DFT-r2SCAN run on strontium gallium antimonide SrGaSb [Pnma], (010) surface plane, 9.7 Å slab finished: mean distance to the nearest neighbour = 2.898 Å, distance between the film's outermost nuclei = 7.505 Å, shortest distance between two atoms = 2.697 Å
DFT-r2SCAN run on Sc3RuRh2Ga3 [P-62m], (10-10) surface, 18.9 Å film finished: mean distance to the nearest neighbour = 2.637 Å, distance between the film's outermost nuclei = 17.09 Å, shortest distance between two atoms = 2.579 Å
r2SCAN+rVV10 run on Ge2STe [Pmc21], sheet, 2 layers finished: mean distance to the nearest neighbour = 2.494 Å, height between the outermost atoms = 8.295 Å, mean spacing of the layers = 5.603 Å
DFT-HSE06 run on β-RbCrCl3 [C2/m], (100) surface plane, 6.0 Å slab (remark: not the ground state) finished: mean distance to the nearest neighbour = 2.584 Å, distance between the film's outermost nuclei = 4.010 Å, shortest distance between two atoms = 2.375 Å
DFT-r2SCAN run on La-Au-Al compound La2Au6Al [P-3m1], (11-20) surface plane, 6.3 Å slab finished: mean distance to the nearest neighbour = 2.706 Å, distance between the film's outermost nuclei = 5.984 Å, shortest distance between two atoms = 2.500 Å
DFT-HSE06 run on ordered In0.5GaAl0.5O3 [C2/c], (001) surface plane, 7.8 Å slab finished: mean distance to the nearest neighbour = 1.866 Å, distance between the film's outermost nuclei = 6.894 Å, shortest distance between two atoms = 1.737 Å
DFT-r2SCAN run on Ba-Zn-Ga compound Ba8ZnGa2 [C2/m], (010) surface plane, 8.6 Å slab finished: mean distance to the nearest neighbour = 3.310 Å, distance between the film's outermost nuclei = 7.472 Å, shortest distance between two atoms = 3.207 Å
DFT-PBEsol run on IrB (iridium monoboride) [Pnma], (010) surface plane, 5.7 Å slab finished: mean distance to the nearest neighbour = 2.054 Å, distance between the film's outermost nuclei = 3.697 Å, shortest distance between two atoms = 2.031 Å